Computed values

According to rVV10, tetragonal SnO (-3% uniaxial strain along [110]) has an energy relative to the unstrained cell of 8.371 meV/atom and a uniaxial stress, positive in tension of -4.810 GPa.
According to DFT (r2SCAN), rhombohedral Al3Ga4P3Sb4 in No. 160 (+2.25% shear strain between [0001] and [1-100]) has an energy relative to the unstrained cell of 1.391 meV/atom and a shear stress of 0.793 GPa.
At the PET-OMat-S (machine-learned potential) level, wurtzite-derived MoZn3N4 (-3% biaxial strain in the (001) plane, other dimensions held) shows an energy relative to the unstrained cell of 23.59 meV/atom and a mean in-plane stress, positive in tension of -10.74 GPa.
According to hybrid DFT (HSE06), Hg2GeSiAs4 in I-4 (+2% uniaxial strain along [001]) has an energy relative to the unstrained cell of 1.748 meV/atom and a uniaxial stress, positive in tension of 1.178 GPa.
According to MEAM (force field), MoPt2 in Immm (-1.5% uniaxial strain along [100], other dimensions held) has an energy relative to the unstrained cell of 4.846 meV/atom and a uniaxial stress, positive in tension of -7.013 GPa.
According to DFT-PBEsol, rhombohedral Cd4MgTe5 in No. 160 (+1.5% uniaxial strain along [1-100]) has an energy relative to the unstrained cell of 0.926 meV/atom and a uniaxial stress, positive in tension of 0.589 GPa.
At the DFT (r2SCAN) level, SnSi3 in Pmmn (-0.75% biaxial strain in the (010) plane) shows an energy relative to the unstrained cell of 1.433 meV/atom and a mean in-plane stress, positive in tension of -1.319 GPa.
According to PET-OMat-S (machine-learned potential), CaF2-type FeSi2 (+3.6% biaxial strain in the (001) plane, other dimensions held) has an energy relative to the unstrained cell of 31.29 meV/atom and a mean in-plane stress, positive in tension of 10.33 GPa.
At the DFT (r2SCAN) level, Al2NP in Pmn21 (-2% biaxial strain in the (001) plane) shows an energy relative to the unstrained cell of 12.24 meV/atom and a mean in-plane stress, positive in tension of -6.820 GPa.
At the PET-OMat-S (machine-learned potential) level, Ga2AsSb in Cm (+3% uniaxial strain along [100]) shows an energy relative to the unstrained cell of 6.865 meV/atom and a uniaxial stress, positive in tension of 2.703 GPa.
At the r2SCAN+D3(BJ)+SOC level, rhombohedral Ga2In2S3Se in No. 160 (+2% biaxial strain in the (0001) plane) shows an energy relative to the unstrained cell of 6.566 meV/atom and a mean in-plane stress, positive in tension of 2.064 GPa.
According to rigid-ion Morse (force field), triclinic SiGeO4 in No. 1 (+0.5% biaxial strain in the (100) plane) (remark: doubtful) has an energy relative to the unstrained cell of 0.293 meV/atom and a mean in-plane stress, positive in tension of 0.712 GPa.
According to DFT (r2SCAN), ferroelectric orthorhombic HfO2 (-3% uniaxial strain along [001]) has an energy relative to the unstrained cell of 11.46 meV/atom and a uniaxial stress, positive in tension of -10.64 GPa.
At the DFT-PBEsol level, YGaF6 in Fm-3m (-2% biaxial strain in the (001) plane) shows an energy relative to the unstrained cell of 11.43 meV/atom and a mean in-plane stress, positive in tension of -5.793 GPa.
According to DFT (r2SCAN), Al2BP2As in P3m1 (-1% biaxial strain in the (10-10) plane) has an energy relative to the unstrained cell of 2.606 meV/atom and a mean in-plane stress, positive in tension of -2.272 GPa.
According to DFT-PBEsol, monoclinic Ga2MgSe2Te2 in No. 5 (+2% biaxial strain in the (100) plane) has an energy relative to the unstrained cell of 3.239 meV/atom and a mean in-plane stress, positive in tension of 0.888 GPa.
According to DFT (r2SCAN), monoclinic SnSi6C in No. 6 (-1.5% biaxial strain in the (100) plane) has an energy relative to the unstrained cell of 6.435 meV/atom and a mean in-plane stress, positive in tension of -3.770 GPa.
At the DFT (LDA) level, CsK2TlCl4 in P2/m (+2.4% biaxial strain in the (001) plane) shows an energy relative to the unstrained cell of 2.097 meV/atom and a mean in-plane stress, positive in tension of 0.477 GPa.
At the DFT-PBEsol level, rhombohedral InCdPS in No. 160 (-1.2% uniaxial strain along [0001]) shows an energy relative to the unstrained cell of 1.201 meV/atom and a uniaxial stress, positive in tension of -1.059 GPa.
According to PET-MAD-S 1.6 (machine-learned potential), rhombohedral Al7P2As3Sb2 in No. 160 (+1.5% biaxial strain in the (10-10) plane) has an energy relative to the unstrained cell of 4.294 meV/atom and a mean in-plane stress, positive in tension of 1.903 GPa.
At the r2SCAN+D3(BJ) level, hexagonal ZrS2 in No. 186 (-1.5% biaxial strain in the (0001) plane) shows an energy relative to the unstrained cell of 5.678 meV/atom and a mean in-plane stress, positive in tension of -2.627 GPa.
At the r2SCAN+D3(BJ) level, Cu4ZrS4 in I-42m (+1.6% biaxial strain in the (110) plane, other dimensions held) shows an energy relative to the unstrained cell of 5.410 meV/atom and a mean in-plane stress, positive in tension of 2.886 GPa.
According to MACE-MPA-0 (machine-learned potential), tetragonal VTiSi in No. 129 (+2% uniaxial strain along [100], other dimensions held) has an energy relative to the unstrained cell of 2.893 meV/atom and a uniaxial stress, positive in tension of 3.277 GPa.
According to r2SCAN-L, orthorhombic Pd2Ta in No. 63 (+1.6% biaxial strain in the (001) plane) (remark: doubtful) has an energy relative to the unstrained cell of 10.17 meV/atom and a mean in-plane stress, positive in tension of 5.833 GPa.